Calculated properties

[BLYP] NiPdMgO4 (Imma, #74): density of states N(E) averaged over approximately EF ± 0.4 eV = 0.349 states/eV per atom, spin polarization around the Fermi energy = 26.85 %, maximum local spin moment = 1.458 μ_B
[r²SCAN+SOC] WV6Si (Pm-3, #200), neutral v_V defect, 32 atoms per supercell: density of states N(E) averaged over approximately EF ± 0.4 eV = 0.955 states/eV per atom
[r²SCAN+SOC] InZr4MgC2 (P-6m2, #187), neutral V_Mg defect, 32 atoms per supercell: density of states N(E) averaged over approximately EF ± 0.4 eV = 0.482 states/eV per atom
[HSE06] Al4Co (I4/mmm, #139), neutral Al_Co defect, 25 atoms per supercell: density of states N(E) averaged over approximately EF ± 0.4 eV = 0.289 states/eV per atom
[vdW-DF3-opt1] Ni4Zr3Ge4 (Immm, #71): density of states N(E) averaged over approximately EF ± 0.4 eV = 0.447 states/eV per atom
[r2SCAN] Co2PrSi2 (I4/mmm, #139): density of states N(E) averaged over approximately EF ± 0.4 eV = 1.042 states/eV per atom, spin polarization around the Fermi energy = 49.38 %, maximum local spin moment = 1.891 μ_B
[HSE06] V7Al (Cmmm), neutral V vacancy (next to 2 Al and 6 V), 32-atom cell: density of states N(E) averaged over approximately EF ± 0.4 eV = 0.878 states/eV per atom
[r²SCAN+SOC] Sn2Ge5 (P1, #1), neutral V_Sn defect (site 1 of 4), 28 atoms per supercell: density of states N(E) averaged over approximately EF ± 0.4 eV = 0.227 states/eV per atom